DFT results

| formula | symmetry | system | functional | remark | result |
|---|---|---|---|---|---|
| SnHgAgLiS3Te | No. 1 | - | PET-OMAD-S+D3(BJ) (machine-learned potential) | - | volume per atom 24 Å³ per atom |
| Ni2Cu4Al | R3m | - | DFT-PBEsol | - | magnetic moment per atom 0.0 μ_B/atom |
| ordered Sn0.0625Ge0.75Si0.1875 | No. 6 | B substituting for Ge (site 9 of 12), 1 out of 24 | DFT-HSE06 | - | calculated widest DOS gap near the Fermi level E_F 0.508 eV; calculated gap between the highest occupied and lowest unoccupied levels 0.000 eV |
| WCo2Si3 | No. 115 | neutral W-site vacancy, 24-atom supercell, elemental reference states | WC | doubtful: it includes the strain energy of another functional's geometry | defect formation enthalpy ΔH_f 2.4 eV |
| NiWO4 | P2/c | Sb substituting for Ni, 1 in 4 | PBEsol+DMFT | not the ground state | long-time d-shell moment in the paramagnet (maximum over sites) 1.867 μ_B; largest unscreened (instantaneous) d-shell local moment 1.909 μ_B |
| Ru2LaSiAs | No. 107 | (100)-oriented surface, 10.5 Å thick film | DFT-PBEsol | - | electronic DOS in a window of about ±0.2 eV centered on the Fermi energy 0.583 states/eV per atom |
| GaBiO3 | No. 8 | neutral Bi-site vacancy, 30-atom supercell, elemental reference states | PET-OMat-S (machine-learned potential) | - | defect formation enthalpy ΔH_f 5.9 eV |
| ZrTi2AgN | P4/mmm | - | DFT-PBEsol | - | K_0 172 GPa |
| BiSrLi | No. 129 | - | HSE12 | - | calculated band gap 1.4 eV |
| ordered Ta0.75Nb0.25S2 | No. 71 | - | PET-OMAD-S (machine-learned potential) | - | volume per atom 20 Å³ per atom |
| Zn5MgS5Se | No. 160 | Cl substituting for S (site 4 of 5), 1 out of 20 | DFT-HSE06 | - | calculated widest DOS gap near the Fermi level E_F 2.457 eV; calculated gap between the highest occupied and lowest unoccupied levels 0.000 eV |
| Ba3Na3AsSb2 | No. 189 | - | DFT-HSE06 | - | volume per atom 34 Å³ per atom |
| TiWSiGe3 | No. 5 | (100)-oriented surface, 8.4 Å thick film | r2SCAN+SOC | - | electron work function 4.6 eV |
| CdHg3SSe3 | Amm2 | - | DFT-PBEsol | - | K_0 54 GPa |
| Ir3Ru2NiBa3As6 | No. 22 | - | DFT-PBEsol | - | electronic DOS in a window of about ±0.4 eV centered on the Fermi energy 0.575 states/eV per atom; energy relative to the composition-weighted average of BaRuIrAs2 and BaNiIrAs2 in their I-4m2 forms -1.157 meV per atom |
| AlLuY2O6 | No. 148 | neutral H at an interstitial site, 30-atom supercell, elemental reference states | DFT-PBEsol | - | defect formation enthalpy ΔH_f 2.7 eV |
| ordered BeCu2Si0.5Ge0.5Se4 | No. 44 | - | PET-OMAD-S (machine-learned potential) | - | K_0 68 GPa |
| ordered Cd0.4Zn0.6S0.8Se0.2 | No. 44 | (100)-oriented surface, 5.9 Å thick film | DFT-HSE06 | - | calculated direct gap E_g,dir 2.780 eV |
| Ge2SeO3 | P21 | - | DFT-HSE06 | - | average distance d_avg from O to the 2 nearest atoms 1.750 Å; average distance d_avg from Se to the 2 nearest atoms 2.330 Å |
| Cu4PtPd3 | No. 229 | - | DFT (LDA) | doubtful: the average over energy may be far from the value at the Fermi level itself, and can even change the other way | electronic DOS in a window of about ±0.4 eV centered on the Fermi energy 1.180 states/eV per atom |
| TiCuTlSe3 | No. 11 | - | DFT-HSE06 | - | median optical transition energy E_med 3.688 eV |
| Al8Au | No. 139 | (001)-oriented surface, 4.0 Å thick film | DFT-HSE06 | doubtful: it includes the strain energy of another functional's geometry | γ_surf 0.9 J/m² |
| HfW2RuO8 | Cmm2 | (010) surface, 6.9 Å film | DFT-r2SCAN | - | mean NN distance 1.919 Å; slab thickness d between the centres of the outermost atoms 6.464 Å; closest atom–atom distance 1.837 Å |
| V4MnMo3 | Im-3m | - | PET-OMat-S (machine-learned potential) | - | volume per atom 14 Å³ per atom |